[DFT-r2SCAN] Pb5Zr2Ti3O15 (Pmm2): D_calc = 7.76 g/cm^3, signed distance to the hull of all other phases (positive above) = 27 meV/atom, cohesive energy per atom = 5.88 eV/atom
[DFT-r2SCAN] Ag7PS6 (P213, no. 198): D_calc = 5.72 g/cm^3, signed distance to the hull of all other phases (positive above) = -13 meV/atom, cohesive energy per atom = 3.16 eV/atom
[r2SCAN+U] double perovskite Ba2MgMoO6: D_calc = 6.14 g/cm^3, signed distance to the hull of all other phases (positive above) = -39 meV/atom
[r2SCAN+rVV10] ThAg2 (P6/mmm, no. 191): D_calc = 11.02 g/cm^3, signed distance to the hull of all other phases (positive above) = -35 meV/atom, cohesive energy per atom = 4.38 eV/atom, total DOS at the Fermi energy = 0.45 per eV per atom
[DFT-r2SCAN] CuZn2GaTe4 (I-42m, no. 121): D_calc = 5.76 g/cm^3, signed distance to the hull of all other phases (positive above) = 5 meV/atom, cohesive energy per atom = 2.80 eV/atom
[DFT-r2SCAN] Y10C3Bi4 (I4/mmm, no. 139): D_calc = 6.90 g/cm^3, signed distance to the hull of all other phases (positive above) = 12 meV/atom, cohesive energy per atom = 5.05 eV/atom, total DOS at the Fermi energy = 0.61 per eV per atom
[rev-vdW-DF2] PtTe (R-3m): D_calc = 11.57 g/cm^3, signed distance to the hull of all other phases (positive above) = -6 meV/atom, total DOS at the Fermi energy = 0.49 per eV per atom
[DFT-r2SCAN] MnGaAl2 (P42/mnm): D_calc = 4.56 g/cm^3, signed distance to the hull of all other phases (positive above) = 68 meV/atom, cohesive energy per atom = 3.45 eV/atom, total DOS at the Fermi energy = 0.07 per eV per atom
[r2SCAN+rVV10] MgTa2O6 (Pm-3, no. 200): D_calc = 7.41 g/cm^3, signed distance to the hull of all other phases (positive above) = 146 meV/atom, cohesive energy per atom = 6.99 eV/atom
[DFT-r2SCAN] Sc2Os5B4 (Pbam, no. 55): D_calc = 13.90 g/cm^3, signed distance to the hull of all other phases (positive above) = 11 meV/atom, cohesive energy per atom = 7.20 eV/atom, total DOS at the Fermi energy = 0.15 per eV per atom
[r2SCAN+rVV10] GdSiBr (P-3m1): D_calc = 5.89 g/cm^3, signed distance to the hull of all other phases (positive above) = -9 meV/atom, cohesive energy per atom = 4.90 eV/atom, total DOS at the Fermi energy = 0.23 per eV per atom
[r2SCAN+rVV10] M-NdTaO4: D_calc = 8.20 g/cm^3, signed distance to the hull of all other phases (positive above) = -67 meV/atom